Crystal & Symmetry & System & Theory & Remark & Result \\
\hline
AgSn$_2$As$_3$ & Cc, No. 9 & - & r²SCAN with spin–orbit coupling & The undoped crystal's own electrons and holes change the coefficient by 10 μV/K or more up to 10¹⁹ per cm³ at 300 K, up to 10²⁰ at 600 K and up to 10²⁰ at 900 K, and the second set's often at heavier doping and lower temperature too. Those values, of which some even have their sign reversed, hang on the overlap, and on giving electrons and holes the same relaxation time. r2SCAN can close a real gap. HSE06 gives these bands a gap of 0.04 eV & thermoelectric power of the undoped crystal along its lowest-resistivity direction at 300 K 58 uV/K; thermoelectric power of the undoped crystal along its lowest-resistivity direction at 600 K 16 uV/K; thermoelectric power of the undoped crystal along its lowest-resistivity direction at 900 K -12 uV/K; undoped Seebeck coefficient along the second-best conducting direction at 300 K -70 uV/K; undoped Seebeck coefficient along the second-best conducting direction at 600 K -102 uV/K; undoped Seebeck coefficient along the second-best conducting direction at 900 K -107 uV/K \\
K$_3$CeY$_2$Se$_6$ & C2/m, No. 12 & absolute temperature 300 K & r²SCAN+rVV10 & - & median phonon group velocity (heat-carrying modes, κ$_{max}$ direction) 1.5 km/s; τ$_{median}$ of heat carriers along the axis of largest κ 11 ps \\